Computed values

When scandium indium titanium sulfide (Sc2In3Ti6S16) (R3m) is calculated with r²SCAN, the magnetic moment is 0.00 μ_B/atom.

When dititanium carbide (Ti2C) (P-3m1) is calculated with r²SCAN, the formation energy from the elements is -0.70 eV atom⁻¹.